Within r²SCAN+rVV10, monoclinic Y5SrSe6 (space group C2/m) is found to have a light transmittance τv of a 10 nm layer of 83 %, a width of the hyperbolic frequency range of 0.00 eV and a mean imaginary part of the interband dielectric function from 800 to 2500 nm of 8.6. Within r2SCAN, monoclinic NbHfY2N4 (space group P2/m) is found to have a light transmittance τv of a 10 nm layer of 61 %, a width of the hyperbolic frequency range of 0.00 eV and a mean imaginary part of the interband dielectric function from 800 to 2500 nm of 24. Within r²SCAN+rVV10, monoclinic La6Ge3I5 (space group C2/m) is found to have a light transmittance τv of a 10 nm layer of 56 %, a width of the hyperbolic frequency range of 0.34 eV and a mean imaginary part of the interband dielectric function from 800 to 2500 nm of 4.3. Within r2SCAN, orthorhombic AuCaSr2 (space group Cmcm) is found to have a light transmittance τv of a 10 nm layer of 55 %, a width of the hyperbolic frequency range of 0.00 eV and a mean imaginary part of the interband dielectric function from 800 to 2500 nm of 28. hexagonal In3AuSr3Ge2 (space group P-62m) was studied in r2SCAN, where its light transmittance τv of a 10 nm layer equals 19 %, its width of the hyperbolic frequency range equals 0.04 eV and its mean imaginary part of the interband dielectric function from 800 to 2500 nm equals 26. Sc2Hf3NbN6 (space group C2/m) was studied in r2SCAN, where its light transmittance τv of a 10 nm layer equals 54 %, its width of the hyperbolic frequency range equals 0.16 eV and its mean imaginary part of the interband dielectric function from 800 to 2500 nm equals 49. Within r2SCAN, Y2Sc3S7 (space group C2/m) is found to have a light transmittance τv of a 10 nm layer of 86 %, a width of the hyperbolic frequency range of 0.61 eV and a mean imaginary part of the interband dielectric function from 800 to 2500 nm of 3.4. Within r2SCAN, orthorhombic InZn5Ba6 (space group Cmmm) is found to have a light transmittance τv of a 10 nm layer of 33 %, a width of the hyperbolic frequency range of 0.00 eV and a mean imaginary part of the interband dielectric function from 800 to 2500 nm of 27.